Simulation summary

* cristobalite-type boron arsenate (space group I4̄, tetragonal), neutral B vacancy defect (Vac_B), 30-atom cell: DFT (PBE) total magnetization of the cell 1 Bohr magnetons, maximum spin magnetic moment on a single atom 0.386 Bohr magnetons
* Mg₃Cs₃Br₅Cl₄ (space group P1̄, triclinic): PBE0@PBE calculated E_gap 6.14 eV
* In4Sb3As (space group P-43m): DFT (PBE) energy of mixing ΔE_mix (reference states: InAs and InSb, both in space group F4̄3m) 14.82 meV atom⁻¹
* Ga₂AsBi (space group P4̄m2, tetragonal): PBEsol+D3(BJ) calculated highest occupied to lowest unoccupied eigenvalue gap 0.000 eV
* hafnia (space group P4₂/nmc, tetragonal), (100) facet, 5.4 Å film: HSE06@PBE calculated E_gap 4.20 eV; vs lab value: bulk HfO2 (phase not stated): band gap 5.6 eV
* Ta₂LiNaO₆ (space group R3, rhombohedral), Cd-on-Li substitution (Cd_Li), 1 in 4: mBJ calculated widest gap in the density of states around EF 4.384 eV, calculated highest occupied to lowest unoccupied eigenvalue gap 0.000 eV
* Sr₂K₅Sb₃ (space group I4/mmm, tetragonal): DFT (PBEsol) electron effective mass 0.16 m_0
* Al₄Sb₃P (space group P4̄2m, tetragonal), neutral native Sb interstitial (Sbᵢ), under -1% of biaxial strain in the (001) plane, 32-atom cell: DFT (PBEsol) maximum atomic displacement in the host lattice 1.167 Å